Calculated properties

SrF2(110) (fluorite structure) covered by In(101) by r2SCAN+rVV10 (remark: this method failed a lab check: a work of adhesion's change between two substrates) → separation work 0.40 J m⁻², Wad (capped at 2γ_metal) 0.40 J m⁻², equilibrium contact angle 103 °
P63/mmc Zn(0001) on P63/mmc Cr2AlC(0001) by r2SCAN+rVV10 → ideal work of separation (W_sep) 3.71 J m⁻², minimum interfacial distance 2.45 Å, contact potential difference -0.27 eV
P2_13 PdGa(100)/Cmcm InBr(010) junction by r2SCAN+rVV10 (remark: this method failed a lab check: work of separation) → ideal work of separation (W_sep) 0.68 J m⁻²
Immm CsO(011)/P6_3/mmc BaAgSb(0001) junction by r2SCAN+rVV10 → ideal work of separation (W_sep) 0.59 J m⁻², minimum interfacial distance 2.53 Å, dipole potential step across the interface -0.76 eV
I4/mcm Fe2B(101) on P4/mmm K2PtCl4(111) by r2SCAN+rVV10 (remark: this method failed a lab check: work of separation) → ideal work of separation (W_sep) 1.44 J m⁻²
P2_1/c MoO2(010)/P-3m1 BaMg2Sb2(0001) junction by r2SCAN+rVV10 (remark: this method failed a lab check: work of separation) → ideal work of separation (W_sep) 0.95 J m⁻²
Pm-3m LaB6(111)/I4/mmm Pt2Si(100) junction by r2SCAN+rVV10 → ideal work of separation (W_sep) 2.21 J m⁻², minimum interfacial distance 2.02 Å, contact potential difference -1.43 eV
P-421c Pd4S(001) on Pbca HfO2(010) by r2SCAN+rVV10 (remark: this method failed a lab check: work of separation) → ideal work of separation (W_sep) 1.67 J m⁻²
C2/c Pd5B2(11-1)/Pm-3m MgAu(100) junction by r2SCAN+rVV10 → ideal work of separation (W_sep) 2.74 J m⁻², minimum interfacial distance 2.43 Å, contact potential difference 1.42 eV
Pna21 BeSiN2(010) on R-3m KLaTe2(10-14) by r2SCAN+rVV10 → ideal work of separation (W_sep) 1.04 J m⁻², minimum interfacial distance 2.58 Å, dipole potential step across the interface 1.19 eV
I-42d AgGaTe2(101)/I4_1/amd YVO4(100) junction by r2SCAN+rVV10 → ideal work of separation (W_sep) 0.30 J m⁻², minimum interfacial distance 1.97 Å, dipole potential step across the interface 0.45 eV
P4/nmm TaMoN(001)/P-3m1 TiS2(0001) junction by r2SCAN+rVV10 (remark: this method failed a lab check: work of separation) → ideal work of separation (W_sep) 1.72 J m⁻²
Fm-3m BaF2(111)/P-3m1 SrMg2As2(0001) junction by r2SCAN+rVV10 → ideal work of separation (W_sep) 1.23 J m⁻², minimum interfacial distance 1.98 Å, dipole potential step across the interface -1.49 eV
Fm-3m Rb2TeCl6(110)/Cmcm CaPtO3(110) junction by r2SCAN+rVV10 → ideal work of separation (W_sep) 1.17 J m⁻², minimum interfacial distance 1.94 Å, dipole potential step across the interface -0.04 eV
I4_1/amd BaCu2O2(100)/Pmc2_1 InGaN2(010) [wurtzite (10-10)] junction by r2SCAN+rVV10 → ideal work of separation (W_sep) 1.58 J m⁻², minimum interfacial distance 1.88 Å, dipole potential step across the interface -1.27 eV
F-43m SiC(110)/Pnma LaGaO3(001) junction by r2SCAN+rVV10 → ideal work of separation (W_sep) 3.55 J m⁻², minimum interfacial distance 1.68 Å, dipole potential step across the interface 1.45 eV